amorphous phase of In-Ga-Zn-O with 3:1:1 cation stoichiometry, Zn atom (bonded to 4 O; 2.25 Å from the defect) at an O vacancy with one H 3.4 Å away (charge -1; as H on metal; the missing O was bonded to 2 In, 1 Ga and 1 Zn; the metals nearest to the vacant site are In at 1.9 Å, In at 1.9 Å, In at 2.5 Å, Zn at 2.5 Å and Ga at 3.3 Å) by LAK on r2SCAN geometries (remark: such values missed their lab check; a learned potential made the glass; metals trap two of the electrons, and in HSE06 such forms are almost never as stable as charge +1) -> C_Q(⁶⁷Zn) -18.3 MHz
loss of CH₃ from adsorbed Ta(CH₃)₃Cl₂, giving Ta(CH₃)₂Cl₂* and CH₃*, on Al-terminated Al₃Ta(110) already carrying 7.2 CH₃ per nm², cell cross-section 1.4 nm^2 by harmonic transition-state theory on RPBE//rev-vdW-DF2 (remark: the layer has a lower arrangement that the search missed; the barrier may be too high, as the path starts above the reactants' lowest state; the layer rearranges into a higher form than its reference, and a lower one may exist; a lower path may have been missed; only an estimate, as no saddle converged; may be too fast, as any rise to the separated fragments isn't counted; DFT didn't follow the whole path) -> log10 of the probability of reaction per impinging gas molecule at 300 °C, provided the layer does not block it -22.8
Al2SiO5 on GaN(0001), O atom (bonded to 1 Si at 1.62 Å and 2 Al at 1.81 to 2.09 Å; 3.1 Å from the defect's centre; 3.1 Å into the amorphous Al2SiO5 from the interface at the Ga face (0001) of GaN) at a Ga dangling bond (backed by three N) with added OH (charge 0; 0.2 Å into the amorphous Al2SiO5 from the interface at the Ga face (0001) of GaN) in a stack by r2SCAN ΔSCF on HSE06 geometries (remark: atoms' shifts narrowly missed their lab check; one small model of the interface) -> O 1s binding energy shift with respect to the same atom without the defect 0.46 eV
zinc-blende aluminum monophosphide, cadmium incorporated on the aluminum sublattice by r²SCAN -> QTAIM charge of the Cd atom with the defect in the -1 charge state 0.58 e
reaction SiN(CH2CH(CH3)(O))(CH3)2* → dmap* + Si* on Ni(111), dmap: 1-dimethylamino-2-propoxide by harmonic transition-state theory on RPBE//rev-vdW-DF2 -> base-10 logarithm of the forward reaction rate constant in s⁻¹ at 200 °C 11.9, base-10 logarithm of the forward reaction rate constant in s⁻¹ at 300 °C 12.2, base-10 logarithm of the forward reaction rate constant in s⁻¹ at 400 °C 12.4, lg(k_rev/s⁻¹) at 300 °C, site-normalised, unit coverages 11.0
gallium zinc oxide (amorphous, 5 Ga per 1 Zn), O atom (bonded to 2 Ga and 1 Zn at 1.82 to 2.26 Å), quenched sample no. 5, free of defects by LAK on r2SCAN geometries (remark: such values missed their lab check; a learned potential made the glass; the sign means little, as η is near 1) -> ¹⁷O quadrupolar coupling constant C_Q 2.93 MHz
tetragonal (P42/nmc) Hf₀.₅Zr₀.₅O₂ co-doped with La on 12.5% and Ti on 6.25% of the cation sites, with compensating vacancies on 3.12% of the O sites, no applied stress, one SQS realization with cell contents Hf₁₃Zr₁₃La₄Ti₂O₆₂ by r²SCAN (remark: the same calculation in r2SCAN+rVV10 missed its lab check; the tetragonal cell is distorted, and is tetragonal only on average) -> tr(ε^S)/3 (static, relative) 29.2, smallest principal component of the clamped static dielectric tensor 26.0, middle principal static relative permittivity at fixed strain 29.2, ε_max^S (static, largest principal value) 32.3
slab of Si(111) whose top-layer atoms are each capped with one H, etch step I2(g) → I (on a further Si) + I (on a further Si), with the surface's Si-Si parted, and Si-H formed (the first reaction of I2 near the Si-Si back bond of (*Si)3SiI), supercell cross-section 1.15 nm² by transition-state theory on r2SCAN+rVV10 (remark: this method missed its lab check on barriers; another bond may react more easily) -> log₁₀ of the barrier-crossing rate (s⁻¹ per free site) from the gas phase at 25 °C and 1 Torr -9.4, log₁₀ of the barrier-crossing rate (s⁻¹ per free site) from the gas phase at 250 °C and 1 Torr -4.3, log₁₀ of the barrier-crossing rate (s⁻¹ per free site) from the gas phase at 600 °C and 1 Torr -1.5, log10 of the rate constant in s⁻¹ for reaction from the adsorbed state at 25 °C -4.1, log10 of the rate constant in s⁻¹ for reaction from the adsorbed state at 250 °C 3.2, log10 of the rate constant in s⁻¹ for reaction from the adsorbed state at 600 °C 7.1